First-principles data

[r2SCAN+rVV10 on r2SCAN geometries] Si(100)-(2×1), with one Br on each dimer atom, one impact of a neutral 50 eV Ar atom, incident along the normal, aimed at a point 0.1 Å from the highest Si atom, on a line that passes 0.77 Å from Br 2.1 Å above the top and 0.10 Å from Si at the top, slab at 0 K (remark: not checked against measurements; not converged with the k-mesh; one trajectory, not a mean): lasting energy change (of the relaxed slab and whatever left it, at rest, over the untouched slab and the free projectile) = 13.68 eV